When the nearest metal to an H on metal at an O vacancy holding two H (charge +2) in amorphous indium zinc oxide with an atomic In:Zn ratio of 1:2 is calculated with HSE06 ΔSCF on r²SCAN geometries (remark: not checked against measurements; a learned potential made the glass), the Zn 2p binding energy shift scatter (1σ, 6 sites where the selected atom is Zn) is 0.13 eV.
When a metal with a share of the trapped electrons at interstitial H (charge -1; with two electrons trapped on metals) in amorphous indium zinc oxide with an atomic In:Zn ratio of 1:3 is calculated with LAK ΔSCF on r²SCAN geometries (remark: not checked against measurements; a learned potential made the glass; most sites may ionize in a larger cell; some sites include a lasting rearrangement of the glass; most sites are probably less stable than at charge +1), the Zn 2p binding energy shift scatter (1σ, 20 sites where the selected atom is Zn) is 0.33 eV.
When the metal atom (of those within 4 Å) whose 1s level changes most at interstitial H (charge +1) in amorphous gallium zinc oxide with an atomic Ga:Zn ratio of 1:2 is calculated with HSE06 ΔSCF on r²SCAN geometries (remark: not checked against measurements; a learned potential made the glass; some sites include a lasting rearrangement of the glass), the Zn 2p binding energy shift scatter (1σ, 17 sites where the selected atom is Zn) is 0.41 eV.
We ran r²SCAN ΔSCF on a metal with a share of the trapped electrons at an O vacancy holding one H (charge -1; with two electrons trapped on metals) in InGaZnO$_4$ in the amorphous phase (remark: not checked against measurements; a learned potential made the glass; some sites may ionize in a larger cell; some sites include a lasting rearrangement of the glass; most sites are probably less stable than at charge +1) and found that its Zn 2p binding energy shift scatter (1σ, 27 sites where the selected atom is Zn) is 0.32 eV.